Simulation summary

crystal  symmetry  functional  result
YCuSbO  P4/nmm  DFT (r2SCAN)  N_4d(EF) of Y in states/(eV·Y atom) 0.063; N_3d(EF) of Cu in states/(eV·Cu atom) 0.14; N_5s(EF) of Sb in states/(eV·Sb atom) 0.026; N_5p(EF) of Sb in states/(eV·Sb atom) 0.47; N_2p(EF) of O in states/(eV·O atom) 0.012
ZrVGe  P4/nmm  DFT (r2SCAN)  N_4d(EF) of Zr in states/(eV·Zr atom) 0.48; N_3d(EF) of V in states/(eV·V atom) 0.72; N_4s(EF) of Ge in states/(eV·Ge atom) 0.003; N_4p(EF) of Ge in states/(eV·Ge atom) 0.050
In3IrY3Si2  P-62m  DFT (r2SCAN)  N_4d(EF) of Y in states/(eV·Y atom) 0.41; N_5d(EF) of Ir in states/(eV·Ir atom) 0.16; N_5s(EF) of In in states/(eV·In atom) 0.011; N_5p(EF) of In in states/(eV·In atom) 0.11; N_3p(EF) of Si in states/(eV·Si atom) 0.068
PbMgPuO6  P-31c  DFT (r2SCAN)  N_6s(EF) of Pb in states/(eV·Pb atom) 0.49; N_6p(EF) of Pb in states/(eV·Pb atom) 0.020; N_6d(EF) of Pu in states/(eV·Pu atom) 0.038; N_5f(EF) of Pu in states/(eV·Pu atom) 0.56; N_2p(EF) of O in states/(eV·O atom) 0.12
FeNiCa2N2  Pmmm  DFT (r2SCAN)  N_3d(EF) of Ca in states/(eV·Ca atom) 0.032; N_3d(EF) of Ni in states/(eV·Ni atom) 0.099; N_3d(EF) of Fe in states/(eV·Fe atom) 0.024; N_2p(EF) of N in states/(eV·N atom) 0.026
NiSc5  C2/m  DFT (r2SCAN)  N_3d(EF) of Sc in states/(eV·Sc atom) 0.74; N_3d(EF) of Ni in states/(eV·Ni atom) 0.40
IrNb5  Cmmm  DFT (r2SCAN)  N_4d(EF) of Nb in states/(eV·Nb atom) 0.47; N_5d(EF) of Ir in states/(eV·Ir atom) 0.26
PbTlFr  Cm  DFT (r2SCAN)  N_6s(EF) of Tl in states/(eV·Tl atom) 0.033; N_6p(EF) of Tl in states/(eV·Tl atom) 0.66; N_6s(EF) of Pb in states/(eV·Pb atom) 0.017; N_6p(EF) of Pb in states/(eV·Pb atom) 0.38
IrLa6Te5  C2/m  r2SCAN+rVV10  N_5d(EF) of La in states/(eV·La atom) 0.84; N_4f(EF) of La in states/(eV·La atom) 0.093; N_5d(EF) of Ir in states/(eV·Ir atom) 0.19; N_5s(EF) of Te in states/(eV·Te atom) 0.003; N_5p(EF) of Te in states/(eV·Te atom) 0.066
TiPd4Al  C2/m  DFT (r2SCAN)  N_3d(EF) of Ti in states/(eV·Ti atom) 1.06; N_4d(EF) of Pd in states/(eV·Pd atom) 0.21; N_3p(EF) of Al in states/(eV·Al atom) 0.35
Au2Zn8In  C2/m  DFT (r2SCAN)  N_5d(EF) of Au in states/(eV·Au atom) 0.048; N_3d(EF) of Zn in states/(eV·Zn atom) 0.005; N_5s(EF) of In in states/(eV·In atom) 0.10; N_5p(EF) of In in states/(eV·In atom) 0.32
VCrB  Pnma  DFT (r2SCAN)  N_3d(EF) of V in states/(eV·V atom) 0.65; N_3d(EF) of Cr in states/(eV·Cr atom) 0.54; N_2p(EF) of B in states/(eV·B atom) 0.051
HfCo6P4  P-6m2  DFT (r2SCAN)  N_5d(EF) of Hf in states/(eV·Hf atom) 0.32; N_3d(EF) of Co in states/(eV·Co atom) 0.38; N_3p(EF) of P in states/(eV·P atom) 0.11
InCoTi  P-62m  DFT (r2SCAN)  N_3d(EF) of Ti in states/(eV·Ti atom) 0.77; N_3d(EF) of Co in states/(eV·Co atom) 0.56; N_5s(EF) of In in states/(eV·In atom) 0.013; N_5p(EF) of In in states/(eV·In atom) 0.32
Au2InTe4  I41/amd  r2SCAN+rVV10  N_5d(EF) of Au in states/(eV·Au atom) 0.21; N_5s(EF) of In in states/(eV·In atom) 0.096; N_5p(EF) of In in states/(eV·In atom) 0.083; N_5s(EF) of Te in states/(eV·Te atom) 0.028; N_5p(EF) of Te in states/(eV·Te atom) 0.40
Cu2MgY2  C2/c  DFT (r2SCAN)  N_4d(EF) of Y in states/(eV·Y atom) 1.18; N_3d(EF) of Cu in states/(eV·Cu atom) 0.084
Pt8Rh2Co  C2/m  DFT (r2SCAN)  N_3d(EF) of Co in states/(eV·Co atom) 0.85; N_4d(EF) of Rh in states/(eV·Rh atom) 1.62; N_5d(EF) of Pt in states/(eV·Pt atom) 1.01
Sc4MgCu2Ag  R-3m  DFT (r2SCAN)  N_3d(EF) of Sc in states/(eV·Sc atom) 1.05; N_3d(EF) of Cu in states/(eV·Cu atom) 0.12; N_4d(EF) of Ag in states/(eV·Ag atom) 0.053
In4Rh2Sc3  P-6  DFT (r2SCAN)  N_3d(EF) of Sc in states/(eV·Sc atom) 0.54; N_4d(EF) of Rh in states/(eV·Rh atom) 0.42; N_5s(EF) of In in states/(eV·In atom) 0.022; N_5p(EF) of In in states/(eV·In atom) 0.32
Zr3Ni2  Immm  DFT (r2SCAN)  N_4d(EF) of Zr in states/(eV·Zr atom) 0.94; N_3d(EF) of Ni in states/(eV·Ni atom) 0.36
In2FeHf6  P-62m  DFT (r2SCAN)  N_5d(EF) of Hf in states/(eV·Hf atom) 0.97; N_3d(EF) of Fe in states/(eV·Fe atom) 0.55; N_5s(EF) of In in states/(eV·In atom) 0.018; N_5p(EF) of In in states/(eV·In atom) 0.22
NbZr  P4/nmm  DFT (r2SCAN)  N_4d(EF) of Zr in states/(eV·Zr atom) 1.31; N_4d(EF) of Nb in states/(eV·Nb atom) 1.07
BaPtBi  C2/m  r2SCAN+rVV10  N_5d(EF) of Ba in states/(eV·Ba atom) 0.27; N_5d(EF) of Pt in states/(eV·Pt atom) 0.45; N_6s(EF) of Bi in states/(eV·Bi atom) 0.019; N_6p(EF) of Bi in states/(eV·Bi atom) 0.59
Zr6CN  P-31c  DFT (r2SCAN)  N_4d(EF) of Zr in states/(eV·Zr atom) 0.90; N_2p(EF) of C in states/(eV·C atom) 0.18; N_2p(EF) of N in states/(eV·N atom) 0.10